| crystal | case | functional | remark | result |
|---|---|---|---|---|
| amorphous Ga-Zn oxide (Ga:Zn = 2:1) | Ga atom (bonded to 4 O; 3.14 Å from the defect) at interstitial H (charge +1; as a hydroxyl; nearest metals Ga at 2.4 Å, Zn at 2.5 Å, Zn at 2.6 Å, Ga at 2.8 Å and Ga at 3.1 Å) | HSE06 on r2SCAN geometries | such values missed their lab check; a learned potential made the glass | quadrupole coupling C_Q of ⁷¹Ga -23.6 MHz |
| amorphous indium gallium zinc oxide with an atomic ratio of In:Ga:Zn = 3:2:1 | Ga atom (bonded to 4 O; 3.55 Å from the defect) at interstitial H (charge +1; as a hydroxyl; nearest metals Ga at 2.3 Å, Zn at 2.5 Å, Ga at 2.7 Å, In at 2.7 Å and Ga at 3.0 Å) | LAK on r2SCAN geometries | such values missed their lab check; a learned potential made the glass | quadrupole coupling C_Q of ⁷¹Ga 20.8 MHz |
| amorphous gallium zinc oxide with an atomic Ga:Zn ratio of 1:1 | Ga atom (bonded to 4 O at 1.81 to 1.92 Å), defect-free, melt-quenched sample 5 | HSE06 on r2SCAN geometries | such values missed their lab check; a learned potential made the glass | quadrupole coupling C_Q of ⁷¹Ga -24.3 MHz |
| reduced-density amorphous InGaZnO4 (ρ = 4.75 g cm⁻³) | Ga atom (neighbours O at 1.86, 1.89 and 1.90 Å; H at 1.57 Å; nearest metal In at 3.00 Å; 1.57 Å from the defect) at an O vacancy holding one H (charge -1; as H on metal; the missing O was bonded to 2 In, 1 Ga and 1 Zn; nearest metals In at 1.7 Å, Ga at 2.0 Å, In at 2.4 Å, Zn at 2.7 Å and Zn at 3.4 Å) | HSE06 on r2SCAN geometries | such values missed their lab check; a learned potential made the glass; it may ionize in a larger cell; metals trap two of the electrons, and in HSE06 such forms are almost never as stable as charge +1 | quadrupole coupling C_Q of ⁷¹Ga -16.4 MHz; field-gradient asymmetry η 0.58 |
| amorphous gallium zinc oxide with an atomic Ga:Zn ratio of 5:1 | Ga atom (bonded to 4 O; 2.79 Å from the defect) at interstitial H (charge -1; as H on metal; nearest metals Ga at 1.6 Å, Ga at 2.3 Å, Ga at 2.8 Å, Ga at 2.9 Å and Zn at 3.0 Å) | r2SCAN | such values missed their lab check; a learned potential made the glass; usually not the lowest form at this charge | quadrupole coupling C_Q of ⁷¹Ga 12.4 MHz; field-gradient asymmetry η 0.82 |
| amorphous indium gallium oxide with an atomic In:Ga ratio of 1:5 | Ga atom (bonded to 4 O at 1.80 to 1.86 Å), defect-free, melt-quenched sample 8 | r2SCAN | such values missed their lab check; a learned potential made the glass | quadrupole coupling C_Q of ⁷¹Ga 19.8 MHz; field-gradient asymmetry η 0.44 |
| amorphous indium gallium zinc oxide with an atomic ratio of In:Ga:Zn = 1:4:1 | Ga atom (bonded to 5 O at 1.88 to 2.03 Å), defect-free, melt-quenched sample 8 | HSE06 on r2SCAN geometries | such values missed their lab check; a learned potential made the glass; the sign means little, as η is near 1 | quadrupole coupling C_Q of ⁷¹Ga -20.4 MHz |
| amorphous In-Ga oxide (In:Ga = 1:1) | Ga atom (bonded to 4 O at 1.83 to 1.91 Å), defect-free, quenched sample 5 | HSE06 on r2SCAN geometries | such values missed their lab check; a learned potential made the glass | quadrupole coupling C_Q of ⁷¹Ga 15.6 MHz |
| amorphous indium gallium oxide with an atomic In:Ga ratio of 1:2 | Ga atom (bonded to 4 O; to 5 O without the defect; 2.27 Å from the defect) at an O vacancy (charge +2; the missing O was bonded to 1 In and 3 Ga; nearest metals Ga at 1.8 Å, Ga at 2.3 Å, In at 2.8 Å, Ga at 3.2 Å and Ga at 3.5 Å) | HSE06 on r2SCAN geometries | such values missed their lab check; a learned potential made the glass; the sign means little, as η is near 1 | quadrupole coupling C_Q of ⁷¹Ga -24.7 MHz |
| amorphous indium gallium zinc oxide with an atomic ratio of In:Ga:Zn = 1:3:2 | Ga atom (bonded to 4 O; 3.12 Å from the defect) at an O vacancy holding two H (charge +2; as one H on metal and a hydroxyl; the missing O was bonded to 1 Ga and 3 Zn; nearest metals Zn at 1.8 Å, Zn at 1.9 Å, Ga at 2.2 Å, Zn at 2.9 Å and Ga at 3.3 Å) | r2SCAN | such values missed their lab check; a learned potential made the glass | quadrupole coupling C_Q of ⁷¹Ga 11.2 MHz; field-gradient asymmetry η 0.30 |
| amorphous Ga2O3 | Ga atom (bonded to 4 O; 3.32 Å from the defect) at an O vacancy holding one H (charge -1; as H on metal; the missing O was bonded to 3 Ga; nearest metals Ga at 1.9 Å, Ga at 1.9 Å, Ga at 2.0 Å, Ga at 2.6 Å and Ga at 3.2 Å) | r2SCAN | such values missed their lab check; a learned potential made the glass; metals trap two of the electrons | quadrupole coupling C_Q of ⁷¹Ga -26.4 MHz; field-gradient asymmetry η 0.62 |
| amorphous indium gallium zinc oxide with an atomic ratio of In:Ga:Zn = 5:1:6 | Ga atom (bonded to 4 O at 1.80 to 1.85 Å), defect-free, melt-quenched sample 7 | r2SCAN | such values missed their lab check; a learned potential made the glass | quadrupole coupling C_Q of ⁷¹Ga -8.7 MHz; field-gradient asymmetry η 0.74 |
| amorphous indium gallium oxide with an atomic In:Ga ratio of 3:1 | Ga atom (bonded to 4 O at 1.80 to 1.88 Å), defect-free, melt-quenched sample 7 | HSE06 on r2SCAN geometries | such values missed their lab check; a learned potential made the glass | quadrupole coupling C_Q of ⁷¹Ga 18.5 MHz |
| amorphous gallium zinc oxide with an atomic Ga:Zn ratio of 1:2 | Ga atom (bonded to 5 O; 3.33 Å from the defect) at an O vacancy holding one H (charge -1; as H on metal; the missing O was bonded to 4 Zn; nearest metals Zn at 1.7 Å, Zn at 2.0 Å, Zn at 2.3 Å, Zn at 2.7 Å and Zn at 3.3 Å) | LAK on r2SCAN geometries | such values missed their lab check; a learned potential made the glass; it may ionize in a larger cell; metals trap two of the electrons, and in HSE06 such forms are almost never as stable as charge +1; includes a lasting rearrangement of the glass; the sign means little, as η is near 1 | quadrupole coupling C_Q of ⁷¹Ga 24.6 MHz |
| amorphous indium gallium zinc oxide with an atomic ratio of In:Ga:Zn = 1:2:1 | Ga atom (bonded to 5 O; 3.89 Å from the defect) at an O vacancy (charge +2; the missing O was bonded to 2 Ga and 1 Zn; nearest metals Ga at 1.9 Å, Zn at 2.3 Å, Ga at 2.6 Å, Zn at 3.2 Å and Zn at 3.2 Å) | HSE06 on r2SCAN geometries | such values missed their lab check; a learned potential made the glass | quadrupole coupling C_Q of ⁷¹Ga 12.1 MHz |
| amorphous indium gallium zinc oxide with an atomic ratio of In:Ga:Zn = 2:3:1 | Ga atom (bonded to 4 O; 3.51 Å from the defect) at an O vacancy (charge +2; the missing O was bonded to 2 In and 2 Ga; nearest metals Ga at 2.2 Å, In at 2.4 Å, In at 2.5 Å, Ga at 3.0 Å and Ga at 3.3 Å) | HSE06 on r2SCAN geometries | such values missed their lab check; a learned potential made the glass | quadrupole coupling C_Q of ⁷¹Ga 23.3 MHz |
| amorphous In-Ga oxide (In:Ga = 2:1) | Ga atom (bonded to 4 O; to 5 O without the defect; 2.11 Å from the defect) at an O vacancy holding two H (charge +2; as one H on metal and a hydroxyl; the missing O was bonded to 1 In and 2 Ga; nearest metals Ga at 2.0 Å, Ga at 2.1 Å, In at 2.4 Å, In at 3.0 Å and Ga at 3.7 Å) | LAK on r2SCAN geometries | such values missed their lab check; a learned potential made the glass | quadrupole coupling C_Q of ⁷¹Ga 19.4 MHz |